Calculated properties

| crystal | symmetry | system | theory | remark | effective mass of electrons [m_0] |
|---|---|---|---|---|---|
| Cd2TiSnO6 | R3 | - | LDA | - | 0.34 |
| ordered In0.75Ga0.25S | Pm | - | r2SCAN+D3(BJ) | - | 0.20 |
| BN | Fmm2 | sheet, 3 layers | LDA | - | 0.42 |
| Cs4AgAu3O4 | Fmm2 | - | GGA-PBEsol | - | 0.32 |
| TiSiC2 | P3m1 | - | WC | - | 0.66 |
| silicon disulfide (SiS2) | P4_2/nmc | sheet, 3 ML | PBE+D3(BJ) | - | 0.27 |
| K8Se3S | Pm-3m | - | PBEsol+D3 | - | 0.33 |
| ordered MoS1.5Se0.5 | Pm | sheet, 2 ML | LDA | - | 0.48 |
| ZrSrO2 | R3m | - | LDA | doubtful: the gap is so narrow that the bands may be inverted | 1.18 |
| GaIn2Sc3N6 | C2/m | - | GGA-PBEsol | doubtful | 0.06 |
| scandium chloride (ScCl3) | R-3 | - | r2SCAN+rVV10 | doubtful | 3.21 |
| ordered BiSbSe1.5Te1.5 | Cm | sheet, layer number N = 1 | PBE+D3 | doubtful | 0.12 |
| InGaSe2 | P-3m1 | - | LDA | doubtful: the gap is so narrow that the bands may be inverted | 0.05 |
| ordered Sn0.5Ge0.5S0.25Se0.75 | Pm | - | PW91 | doubtful | 0.29 |
| ordered InTe0.5Se0.5 | P3m1 | - | r2SCAN+D3(BJ) | - | 0.10 |
| Ca2F3Cl | R3m | - | WC | - | 0.55 |
| YScAl2N4 | Pmmm | - | r²SCAN | - | 0.29 |
| Bi4AsTe4Cl | C2/m | sheet, 1 layer | PBE+D3(BJ) | doubtful: the gap is so narrow that the bands may be inverted | 0.09 |
| TaLi4KO5 | P-1 | - | vdW-DF2 | doubtful | 3.53 |
| SnGeSiN4 | P2_1/m | - | r2SCAN+D3(BJ) | - | 0.29 |
| CsRbSn4Cl5Br5 | P1 | - | GGA-PBE | - | 0.62 |
| SnPtSe4 | C2/m | sheet, 2 layers | rev-vdW-DF2 | - | 0.49 |
| PbMgO2 | P4mm | sheet, 4 ML | rev-vdW-DF2 | - | 0.38 |
| ZnPbSe2 | R3m | - | PBE+D3(BJ) | - | 0.17 |